Simulation summary

With rev-vdW-DF2, we obtain for the band of the symmetric C-H stretch of CH3 bonded to Si (3 modes per cell) at the reacting site after the step O-H* + SiMe3(NMe2) → O-SiMe3* + HNMe2 on α-quartz SiO₂(101̄0) surface with 7.6 vicinal silanols/nm² (in-plane cell area of 1.3 nm²) (remark: such values missed their lab check in r2SCAN+rVV10; the product may have lower forms) an intensity-weighted mean harmonic frequency of 2943 cm-1.
With r2SCAN+rVV10, we obtain for a loss peak (mostly the scissor of NH2 bonded to Si) in the infrared difference spectrum (after less before, reacting groups only, field normal to the surface, 20 cm-1 line width) of the step N-H* + HfBr4 → N-HfBr3* + HBr on β-Si₃N₄(0001) with 6.0 NH₂/nm² and 6.0 NH/nm² (in-plane cell area of 1.5 nm²) (remark: such values missed their lab check in r2SCAN+rVV10; the product may have lower forms) a harmonic frequency of 1537 cm-1.
With RPBE at r2SCAN's lattice, we obtain for the complex formed by substitutional Al on the Ga site and substitutional Si on the Ga site in beta-Ga₂O₃ in C2/m (charge +1, at a 6-fold site of Ga and a 4-fold site of Ga, Cs symmetry, local vibrational mode: the 3rd highest of 4) (remark: its lab check passed, but had no case like this) a harmonic vibrational frequency of 848 cm-1.
Calculations on the band of the W-F stretch of F bonded to Ru and W (the higher in wavenumber of 2 such; one mode per cell) at the reacting site before the step WF5* → WF4* + F* (earlier: WF6 dissociates at its bond to F) on pristine Ru(0001) slab (in-plane cell area of 1.0 nm²) with rev-vdW-DF2 (remark: such values missed their lab check in r2SCAN+rVV10) yield a harmonic frequency of 419 cm-1.
Calculations on a gain peak (mostly the antisymmetric C-H stretch of CH3 bonded to N; the 3rd highest in wavenumber of 3 such) in the infrared difference spectrum (after less before, reacting groups only, field normal to the surface, 20 cm-1 line width) of the step N-H* + Hf(NMe2)4 → N-Hf(NMe2)3* + HNMe2 on NH₂/H-terminated AlN(101̄0) (one NH₂ on each surface Al, one H on each surface N) (in-plane cell area of 0.9 nm²) with r2SCAN+rVV10 (remark: noisy force constants; the product may have lower forms) yield a harmonic frequency of 2917 cm-1.
Calculations on the band of the umbrella of CH3 bonded to N (mixed with the antisymmetric deformation of CH3 bonded to N; antisymmetric deformation of CH3 bonded to Si; 2 modes per cell) at the reacting site after the step SiMe3(NMe2) → SiMe3* + NMe2* on m-ZrO₂(1̄11) surface without adsorbates (in-plane cell area of 1.3 nm²) with rev-vdW-DF2 (remark: such values missed their lab check in r2SCAN+rVV10; the product may have lower forms) yield an intensity-weighted mean harmonic frequency of 1394 cm-1.
With PBEsol at r2SCAN's lattice, we obtain for the complex formed by substitutional Si on the La site and a vacant O site in hexagonal La₂O₃ (charge +2, at a 6-fold site of O, C1 but nearly Cs symmetry, local vibrational mode: the 2nd highest of 4, mainly a stretch of O-Si) (remark: its lab check passed, but had no case like this) a harmonic vibrational frequency of 826 cm-1.
With RPBE at r2SCAN's lattice, we obtain for Hf on Y's site next to interstitial O in cubic Y2O3 in Ia-3 (charge -2, C1 symmetry, local vibrational mode: the 2nd highest of 3) (remark: its lab check passed, but had no case like this; may lie within the host's longitudinal optical band) a harmonic vibrational frequency of 629 cm-1.
Calculations on N on Te's site next to a vacancy of Te in ZnTe in F-43m (charge +1, Cs symmetry, local vibrational mode: the 2nd highest of 6 found about its light atoms) with RPBE at r2SCAN's lattice (remark: the structure may be metastable in r2SCAN; further local modes may be missing) yield a harmonic vibrational frequency (64-site supercell, single k-point) of 507 cm-1.
Calculations on the band of the rock of CH2 bonded to C and N (mixed with the rock of CH3 bonded to C; the lower in wavenumber of 2 such; 4 modes per cell) at the reacting site after the step Hf(NEtMe)4 → Hf(NEtMe)3* + NEtMe* on bare p(2x2) Ge(100) slab with buckled Ge–Ge dimers (in-plane cell area of 1.3 nm²) with r2SCAN+rVV10 (remark: the product may have lower forms) yield an intensity-weighted mean harmonic frequency of 788 cm-1 and an ω_harm (D in place of H) of 586 cm-1.
With rev-vdW-DF2, we obtain for the band of the O-H stretch of hydrogen-bonded OH bonded to two Al (the lower in wavenumber of 2 such; one mode per cell) at the reacting site after the step O-H* + O-HfCl3* → (O)2HfCl2* + HCl (earlier: HfCl4 binds at O-H and loses Cl as HCl) on OH-terminated α-Al₂O₃(0001) with 15.3 bridging OH nm⁻² (in-plane cell area of 1.4 nm²) (remark: such values missed their lab check in r2SCAN+rVV10; the product may have lower forms) a harmonic frequency of 3464 cm-1.
With r²SCAN, we obtain for Mg on Si's site in 4H-SiC in P63mc (4H polytype, charge +1, C3v symmetry, local vibrational mode: the 3rd highest of 3, mostly of atoms other than the defect's Mg, in a phonon gap) (remark: its lab check passed, but had no case like this) a harmonic vibrational frequency of 647 cm-1 and a harmonic frequency with ²⁶Mg replacing ²⁴Mg at the defect's Mg site of 646 cm-1.
Calculations on N on O's site next to Si on Zn's site in wurtzite ZnO in P63mc (charge +1, Cs symmetry, local vibrational mode: the highest of 10, shared by the defect's N and Si) with HSE06 at r2SCAN's lattice (remark: its lab check passed, but had no case like this) yield a harmonic vibrational frequency of 942 cm-1.
Calculations on the band of the bend of OH bonded to Si (5 modes per cell) at the reacting site before the step O-H* + MoO2Cl2 → O-MoO2Cl* + HCl on Si(111), with one OH on each top Si atom (1.2 nm² cell) with GGA-PBEsol (remark: an idealized termination) yield an intensity-weighted mean harmonic frequency of 905 cm-1.
With GGA-PBEsol, we obtain for the band of the skeletal bend at O bonded to Al, C and Ga (mixed with the Al-O stretch of O bonded to Al, C and Ga; one mode per cell) at the reacting site before the step O-AlMe(OiPr)* + H2O → O-Al(OH)(OiPr)* + CH4 (earlier: AlMe2(OiPr) monomer binds at O-H and loses Me as CH4) on InGaZnO₄ (amorphous, surface OH: 6.9 nm⁻²) (in-plane cell area of 1.2 nm²) (remark: such values missed their lab check in r2SCAN+rVV10; one small patch, and a learned potential made the glass) a harmonic frequency of 619 cm-1.
With RPBE at r2SCAN's lattice, we obtain for the complex formed by substitutional N on the O site and substitutional Sc on the Hf site in ferroelectric orthorhombic HfO₂ (charge +3, at a 3-fold site of O, C1 symmetry, local vibrational mode: the highest of 2) (remark: its lab check passed, but had no case like this) a harmonic vibrational frequency of 1076 cm-1.
With RPBE at r2SCAN's lattice, we obtain for the complex formed by substitutional Al on the Ge site and an interstitial H atom in argutite (GeO₂) (charge 0, C1 symmetry, local vibrational mode: the highest of 4, mainly a stretch of O-H) a harmonic vibrational frequency of 3254 cm-1.
Calculations on the band of the symmetric Pt-O stretch of O bonded to three Pt (one mode per cell) at the reacting site after the step MoO2Cl2 → MoOCl2* + O* on pristine Pt(111) slab (in-plane cell area of 1.1 nm²) with GGA-PBEsol (remark: such values missed their lab check in r2SCAN+rVV10; the product may have lower forms) yield a harmonic frequency of 455 cm-1.
Calculations on the complex formed by substitutional F on the O site and substitutional Si on the Hf site in HfZrO₄ (hafnium zirconium oxide) in Pc (polar orthorhombic phase, Hf and Zr in alternate (001) planes, charge +1, at a 3-fold site of O, C1 symmetry, local vibrational mode: the 2nd highest of 3, mainly a stretch of O-Si) with PBEsol at r2SCAN's lattice (remark: its lab check passed, but had no case like this) yield a harmonic vibrational frequency of 898 cm-1.
Calculations on the band of the umbrella of CH3 bonded to C (mixed with the antisymmetric deformation of CH3 bonded to C; the lower in wavenumber of 2 such; one mode per cell) at the reacting site before the step Et* → CH2=CH2* + H* (earlier: Et is adsorbed alone) on pristine Mo(110) slab (in-plane cell area of 1.1 nm²) with r2SCAN+rVV10 (remark: such values missed their lab check in r2SCAN+rVV10) yield a harmonic frequency of 1418 cm-1 and an ω_harm (D in place of H) of 1066 cm-1.
Calculations on the band of the rock of CH2 bonded to C and Ir (mixed with the rock of CH3 bonded to C; one mode per cell) at the reacting site before the step Et* + H* → C2H6 (earlier: C2H6 dissociates at a bond to H) on pristine Ir(111) slab (in-plane cell area of 1.0 nm²) with r2SCAN+rVV10 (remark: such values missed their lab check in r2SCAN+rVV10) yield a harmonic frequency of 668 cm-1 and an ω_harm (D in place of H) of 497 cm-1.
With HSE06 at r2SCAN's lattice, we obtain for the complex formed by substitutional Sc on the Ga site and a N self-interstitial in GaN (gallium nitride) (charge +2, Cs symmetry, local vibrational mode: the 3rd highest of 3, in a phonon gap) (remark: its lab check passed, but had no case like this) a harmonic vibrational frequency of 373 cm-1.